Calculated properties

A neutral I monovacancy (V_I) (4-fold site) in Na2YAgI6 (R3) (30-atom simulation cell, with respect to the elemental phases) was studied in vdW-DF2 (remark: doubtful: it includes the strain energy of another functional's geometry), where its E_form equals 3.00 eV.
A neutral Al monovacancy (V_Al) in Ga5AlN6 (Pmm2) (48-atom simulation cell, with respect to the elemental phases) was studied in OFR2 (remark: doubtful: it includes the strain energy of another functional's geometry), where its E_form equals 8.88 eV.
Within r2SCAN+SOC, a neutral H interstitial (H_i) in YScSe2 (R3m) (28-atom simulation cell, with respect to the elemental phases) (remark: doubtful: it includes the strain energy of another functional's geometry) is found to have an E_form of -0.72 eV.
Within OFR2, a neutral Zr-on-Hf antisite defect (Zr_Hf) (site 4 of 4) in Hf4ZrS8Te2 (P3m1) (45-atom simulation cell, with respect to the elemental phases) (remark: doubtful: it includes the strain energy of another functional's geometry) is found to have an E_form of -0.09 eV.
A neutral Al-on-P antisite defect (Al_P) (site 2 of 2) in Al5P3Sb2 (Imm2) (50-atom simulation cell, with respect to the elemental phases) was studied in MACE-MPA-0 (machine-learned potential), where its E_form equals 2.64 eV.
Within r2SCAN+D3(BJ), a neutral Se monovacancy (V_Se) (site 3 of 3) in Zr2TiSe6 (P-3m1) (36-atom simulation cell, with respect to the elemental phases) is found to have an E_form of 3.81 eV.
A neutral Cs vacancy (6-fold site) in Cs3CoH6 (Fm-3m) (30-atom cell, from the pure elements) was studied in DFT (PBEsol), where its E_form equals 1.21 eV.
A neutral Y-on-Mn antisite defect in orthorhombic MnSiY (Pnma) (relative to the pure elements, supercell of 24 atoms) was studied in HSE06 hybrid DFT (remark: doubtful: it includes the strain energy of another functional's geometry), where its E_form equals 1.03 eV.
Within r2SCAN meta-GGA, a neutral S monovacancy (V_S) in La8GeTe4S3 (R-3m) (32-atom simulation cell, with respect to the elemental phases) is found to have an E_form of 5.54 eV.
A neutral C monovacancy (V_C) in Ti3NbC2N2 (Cmmm) (32-atom simulation cell, with respect to the elemental phases) was studied in r2SCAN+SOC (remark: doubtful: it includes the strain energy of another functional's geometry), where its E_form equals 0.81 eV.
Within DFT-LDA, a neutral Nb vacancy (13-fold site) in Nb2Te (P4/nmm) (24-atom cell, Te-rich) (remark: doubtful: it includes the strain energy of another functional's geometry) is found to have an E_form of 1.45 eV.
A neutral Rh-on-Pt antisite defect (Rh_Pt) in Sc2Rh4Pt2B (I4/mmm) (36-atom simulation cell, with respect to the elemental phases) was studied in SOGGA (remark: doubtful: it includes the strain energy of another functional's geometry), where its E_form equals 0.56 eV.